Simulation summary

## In4Se (space group I4/m)
r2SCAN+rVV10 results
density: 7.03 g/cm³
energy above competing phases: 115 meV/atom
cohesive energy: 2.80 eV/atom
states at Fermi level: 0.38 per eV per atom

## W5Cu4O17 (space group P-1)
HSE06 results
calculated band gap: 2.34 eV

## PtZnO3 (space group R3c)
r2SCAN+rVV10 results
volume: 10.5 Å³ per atom

## TiNiSi-type CoMnGe
r2SCAN, for the best-conducting or the mean polarisation results
remark: above a zero of ε1 at 0.46 eV that is too damped to count
energy of the lowest plasmon for the best-conducting or the mean polarisation: 19.63 eV

## Ga3RhSc (space group Pnma), spin-orbit: if heavy
linear response in r2SCAN results
electron-phonon coupling λ: 0.49

## Rb2Te3 (space group Pnma)
Boltzmann equation in r2SCAN+rVV10 results
share of the lattice thermal conductivity that is tunnelling between modes in r2SCAN with dispersion forces at 300 K: 26.91 %
ratio of the best direction's lattice thermal conductivity to the worst's at 300 K by the Boltzmann equation in r2SCAN: 1.32
lattice thermal conductivity in its worst direction at 300 K by the Boltzmann equation in r2SCAN: 0.39 W/(m K)
mean width of the phonons, as a share of their frequency, in r2SCAN with dispersion forces at 300 K: 4.3 %
mean lattice thermal conductivity at 300 K by the Boltzmann equation in r2SCAN: 0.47 W/(m K)

## MgO (space group Fm-3m)
HSE06 results
lattice thermal conductivity along a at 300 K by the Boltzmann equation in HSE06: 54.28 W/(m K)
lattice thermal conductivity along b at 300 K by the Boltzmann equation in HSE06: 54.28 W/(m K)
lattice thermal conductivity along c at 300 K by the Boltzmann equation in HSE06: 54.28 W/(m K)
free path beyond which half of the heat is carried at 300 K by the Boltzmann equation in HSE06: 43.2 nm
mean lattice thermal conductivity with one isotope of each element at 300 K by the Boltzmann equation in HSE06: 60.97 W/(m K)
share of the heat-carrying phonons' scattering that is by four-phonon collisions at 300 K by the Boltzmann equation in HSE06: 10.5 %
experimental value: thermal conductivity 34.3 W/(m K) (298 K), thermal conductivity 42 W/(m K) (298 K)

## Zr3SnO8 (space group I-42m)
r2SCAN results
remark: with a line 83% as strong at 415 cm⁻¹
strongest infrared line: 521 cm⁻¹